Calculations on trigonal Sc3PdCu8 (P3m1, trigonal) with HISS yield a density of states within about 0.4 eV of the Fermi energy of 0.441 states/eV per atom.
With SevenNet-l3i5 (machine-learned potential), we obtain for trigonal CdZn5Se4Te2 (P31m, trigonal) a c44 of 15.39 GPa, a Poisson's ratio from the Hill-averaged bulk and shear moduli of 0.337, a polycrystalline P-wave velocity of 3.757 km/s, a shear sound speed (polycrystalline) of 1.864 km/s and a Debye temperature from elastic wave velocities of 208.6 K.